DFT results

crystal	system	method	remark	quadrupole coupling C_Q of ⁷¹Ga [MHz]	field-gradient asymmetry η
low-density a-InGaZnO4 (ρ = 4.75 g/cm³)	Ga atom (bonded to 4 O; 3.72 Å from the defect) at interstitial H (charge +1; as a hydroxyl; nearest metals Ga at 2.4 Å, In at 2.7 Å, Ga at 3.3 Å, Zn at 3.5 Å and Ga at 3.7 Å)	r²SCAN	such values missed their lab check; a learned potential made the glass	-22.2	0.88